Calculated properties

Te8IBr (space group P1) by optB86b-vdW -> formation energy per atom 0.03 eV atom⁻¹
Bi2CuFeO6 (space group R3) by r2SCAN+U -> formation energy per atom -1.27 eV atom⁻¹